We ran ωB97M-V/SMD//B3LYP-D4 on the first transition state in the aqueous cleavage of the Si-O bond of Si(CF3)(OH)2-OSiH3 (a cluster model of a low-k film or a silane's monolayer) by OH⁻ (3 further explicit waters, etchant at 1 mol/L, associative path; at this point: Si-O forms and 2 H transfers) and found that its Si-O Wiberg bond order (bond to the leaving group) is 0.68, its intrinsic atomic orbital charge on the central Si is 1.74 e, its intrinsic atomic orbital charge on the leaving O is -1.02 e and its Si-O Wiberg bond order (forming bond) is 0.24. We ran ωB97M-V/SMD//B3LYP-D4 on the first intermediate in the aqueous cleavage of the Si-O bond of Si(C(CH3)3)(OH)2-OSiH3 (a cluster model of a low-k film or a silane's monolayer) by HF (3 further explicit waters, etchant at 1 mol/L, associative path; at this point: adduct) and found that its Si-O Wiberg bond order (bond to the leaving group) is 0.48, its intrinsic atomic orbital charge on the central Si is 1.79 e, its intrinsic atomic orbital charge on the leaving O is -0.98 e and its Si-F Wiberg bond order (new bond) is 0.46. When the fourth transition state in the aqueous cleavage of the Si-O bond of Si(NH2)3-OSiH3 (a cluster model of silicon oxynitride) by H3PO4 with H3O⁺ (3 further explicit waters, etchant at 1 mol/L, its parts already together, associative path; at this point: Si-O breaks and H transfer) is calculated with ωB97M-V/SMD//B3LYP-D4, the Si-O Wiberg bond order (bond to the leaving group) is 0.14, the intrinsic atomic orbital charge on the central Si is 1.80 e and the intrinsic atomic orbital charge on the leaving O is -0.88 e. When TS-4 in the hydrolysis of SiO<sub>2</sub> in pure water, modelled as Si-O bond cleavage in the Si(OSiH<sub>3</sub>)F<sub>2</sub>-OSiH<sub>3</sub> cluster (4 further explicit waters, in pure water, associative path; at this point: Si-O breaks) is calculated with ωB97M-V/SMD//B3LYP-D4, the Si-O Wiberg bond order (bond to the leaving group) is 0.20, the intrinsic atomic orbital charge on the central Si is 2.00 e and the intrinsic atomic orbital charge on the leaving O is -0.88 e. When the first activated complex formed when an aqueous OH⁻ ion breaks the silicon–oxygen bond of the SiO<sub>2</sub> model compound Si(OSiH<sub>3</sub>)(OH)<sub>2</sub>-OSiH<sub>3</sub> (4 further explicit waters, etchant at 1 mol/L, associative path; at this point: Si-O forms and H transfer) is calculated with ωB97M-V/SMD//B3LYP-D4, the Si-O Wiberg bond order (bond to the leaving group) is 0.70, the intrinsic atomic orbital charge on the central Si is 1.88 e, the intrinsic atomic orbital charge on the leaving O is -1.01 e and the Si-O Wiberg bond order (forming bond) is 0.21. When the first intermediate in the aqueous cleavage of the Si-O bond of SiF3-OHf(OH)3 (a cluster model of a silicate of Hf) by water (3 further explicit waters, in pure water, associative path; at this point: adduct) is calculated with ωB97M-V/SMD//B3LYP-D4, the Si-O Wiberg bond order (bond to the leaving group) is 0.75, the intrinsic atomic orbital charge on the central Si is 1.98 e and the intrinsic atomic orbital charge on the leaving O is -0.94 e. When the first saddle point on the reaction path for Si–O bond rupture by HF in water-solvated Si(OH)<sub>2</sub>F-OSi(OH)<sub>3</sub> (cluster model for SiO<sub>2</sub>) (1 further explicit water, etchant at 1 mol/L, associative path; at this point: Si-F forms and H transfer) is calculated with ωB97M-V/SMD//B3LYP-D4, the Si-O Wiberg bond order (bond to the leaving group) is 0.67, the intrinsic atomic orbital charge on the central Si is 1.97 e, the intrinsic atomic orbital charge on the leaving O is -1.02 e and the Si-F Wiberg bond order (forming bond) is 0.24. When the second reaction intermediate (IM2) in the aqueous-phase Si–O scission of the SiO<sub>2</sub> model cluster Si(OH)<sub>3</sub>-OSi(OH)<sub>3</sub> by H<sub>3</sub>PO<sub>4</sub> (1 further explicit water, etchant at 1 mol/L, associative path; at this point: adduct) is calculated with ωB97M-V/SMD//B3LYP-D4, the Si-O Wiberg bond order (bond to the leaving group) is 0.36, the intrinsic atomic orbital charge on the central Si is 1.89 e and the intrinsic atomic orbital charge on the leaving O is -0.85 e.